formula	symmetry	functional	E_form [eV per atom]
InGa₂N₃	No. 71	PET-MAD-S 1.6 (machine-learned potential)	-0.1
B1 nickel monocarbide	-	GGA-PBE	1.0
In₂GaP₂As	No. 156	GGA-PBE	-0.3
Ga₆Mn₆Zr	No. 71	GGA-PBE	-0.2
TiFe₂CdO₆	No. 146	PBE+U	-2.2
TiPbO₄	No. 65	LDA	-2.3
HfZrSr₂O₆	No. 123	SevenNet-0 (machine-learned potential)	-3.3
Bi₂Y	No. 64	MACE-MPA-0 (machine-learned potential)	-0.6